{"formula": "OH/NH-terminated β-Si3N4(0001) (6.0 OH/nm², 6.0 NH/nm²)", "case": "etch step (*N)2(*NH)SiF + HF(g) → (*N)2SiF2···*NH2 (HF adding across the Si-N back bond (to *NH)), 1.50 nm² cell", "xc": "HSE06-D3(BJ)//r2SCAN+rVV10 with a CCSD(T) cluster correction", "remark": "r2SCAN+rVV10 missed its lab check on barriers; the surface is metastable, as it has a lower form", "barrier height ΔE‡ above the adsorbed pre-reaction complex [eV]": 1.31, "E(TS) − E(separated reactants) [eV]": 0.96, "ΔE‡_rev [eV]": 0.51}
{"formula": "aqueous oxidation of the Si-C bond of Si(OH)3-CH3 (a cluster model of a low-k organosilicate) by H2O2 with F⁻", "case": "3 further explicit waters, etchant at 1 mol/L, its parts already together, multistep oxidation", "xc": "ωB97M-V/SMD//B3LYP-D4", "remark": "this method missed its lab check; probably too high, as this functional overestimates saddles with a long O-O bond", "Gibbs energy of the second transition state relative to the separated reactants (C-O forms, Si-C breaks, O-O breaks and H transfer, 25 °C) [kJ/mol]": 166.7}